Compound	Space group	Method	Remark	Result
Ag2BaSSe3Ti	#1	r2SCAN+rVV10 and r2SCAN	signs depend on the cell's orientation	piezoelectric tensor component e21 0.01 C/m²; piezoelectric tensor component e22 0.05 C/m²; piezoelectric tensor component e23 -0.07 C/m²; piezoelectric tensor component e24 -0.02 C/m²; piezoelectric tensor component e25 0.03 C/m²; piezoelectric tensor component e26 0.22 C/m²
AsCdPSi	#9	DFT-r2SCAN	signs depend on the cell's orientation	piezoelectric tensor component e11 -0.08 C/m²; piezoelectric tensor component e12 0.01 C/m²; piezoelectric tensor component e13 0.02 C/m²; piezoelectric tensor component e15 -0.16 C/m²; piezoelectric tensor component e24 0.17 C/m²; piezoelectric tensor component e26 0.01 C/m²
Al2MgSe2Te2	#5	r2SCAN+rVV10 and r2SCAN	signs depend on the cell's orientation	piezoelectric tensor component e34 -0.11 C/m²; piezoelectric tensor component e36 0.02 C/m²
Cr2S4V	#8	r2SCAN and HSE06	signs depend on the cell's orientation	piezoelectric tensor component e31 0.04 C/m²; piezoelectric tensor component e32 0.13 C/m²; piezoelectric tensor component e33 -0.66 C/m²; piezoelectric tensor component e35 -0.10 C/m²
GdO19Ta7	#188	r2SCAN and HSE06	signs depend on the cell's orientation	piezoelectric tensor component e22 0.06 C/m²
KNO2 (potassium nitrite)	#8	DFT-r2SCAN	signs depend on the cell's orientation	piezoelectric tensor component e11 0.03 C/m²; piezoelectric tensor component e12 0.14 C/m²; piezoelectric tensor component e13 -0.01 C/m²; piezoelectric tensor component e15 -0.12 C/m²; piezoelectric tensor component e24 -0.14 C/m²; piezoelectric tensor component e26 0.06 C/m²
AlLa3Se6	#36	r2SCAN+rVV10 and r2SCAN	signs depend on the cell's orientation	piezoelectric tensor component e15 0.05 C/m²; piezoelectric tensor component e24 -0.04 C/m²; piezoelectric tensor component e31 -0.06 C/m²; piezoelectric tensor component e32 -0.14 C/m²; piezoelectric tensor component e33 -0.05 C/m²
F16Ge7	#9	r2SCAN+rVV10 and r2SCAN	signs depend on the cell's orientation	piezoelectric tensor component e11 -0.40 C/m²; piezoelectric tensor component e12 -0.20 C/m²; piezoelectric tensor component e13 -0.89 C/m²; piezoelectric tensor component e15 0.05 C/m²; piezoelectric tensor component e24 0.14 C/m²; piezoelectric tensor component e26 -0.01 C/m²